Computed values

| Crystal | Space group | Method | Result | experimental value |
|---|---|---|---|---|
| ZnMnN | Cm | r2SCAN | Fermi-level density of states 0.37 per eV per atom | - |
| Ir₃Rh₃V₂ | Amm2, no. 38 | r2SCAN | stiffness matrix element C11 609 GPa; stiffness matrix element C12 179 GPa; stiffness matrix element C13 179 GPa; stiffness matrix element C22 570 GPa; stiffness matrix element C23 186 GPa; stiffness matrix element C33 563 GPa | - |
| CoNi₂K₂O₆ | C2/m, no. 12 | r2SCAN+U | hole effective mass at 11 degrees from the crystallographic a direction 1.8 m_e; hole effective mass along the b axis 2.3 m_e; hole effective mass at 11° from the normal to the ab plane 10 m_e | - |
| SrCa2PdO5 | Immm | r2SCAN | hole effective mass along the a axis 0.72 m_e; hole effective mass along the b axis 2.9 m_e | - |
| CaGa2Se4 | Cccm | r2SCAN+rVV10 shifted to the HSE06 gap | long-wavelength refractive index 2.51; high-frequency relative permittivity 6.31; 589 nm refractive index 2.67; optical birefringence (λ → ∞) 0.215; Δn at 589 nm 0.256; constringence 13 | - |
| Sn₄Pt₂Sr₃ | C2/m, no. 12 | r2SCAN | imaginary part of the dielectric constant due to interband transitions at 3 eV 13; imaginary part of the dielectric constant due to interband transitions at 5 eV 5.8 | - |
| C9H10N2S | P-1 | r2SCAN+rVV10 | G 4.3 GPa; E-modulus 11.8 GPa; Poisson's ratio (μ) 0.36; theoretical density 1.48 g/cm³; bulk modulus of elasticity 13.2 GPa; elastic anisotropy index Aᵁ 10 | - |
| V₂InO₆ | C2, no. 5 | r2SCAN+U | VB effective density of states at 300 K 1.1e+21 per cm³; ΔE to next VB (same spin) 1.29 eV; energy distance to the opposite-spin VBM 1.39 eV | - |
| MnB₂S₄O₁₆ | P2₁/c, no. 14 | r2SCAN+U | energy above the convex hull 0.0 meV atom⁻¹; theoretical density 2.71 g/cm³ | - |
| Ru₅Zr₂ScSi₂ | P4/mbm, no. 127 | r2SCAN | Fermi-level density of states 0.32 per eV per atom | - |
| Y₂CaF₈ | Fmm2, no. 42 | r2SCAN | average atomic basin volume of calcium from Bader analysis 12.4 Å^3; average atomic basin volume of yttrium from Bader analysis 11.8 Å^3; average atomic basin volume of fluorine from Bader analysis 15.5 Å^3 | - |
| Fe₂F₅·2H₂O | C2/c, no. 15 | r2SCAN+U | G 28.6 GPa; E-modulus 73.9 GPa; Poisson's ratio (μ) 0.29; theoretical density 2.99 g/cm³; bulk modulus of elasticity 55.4 GPa; elastic anisotropy index Aᵁ 0.41 | Fe2F5(H2O)2 (Imma): density = 2.94 g/cm³ (single crystal, measured density) |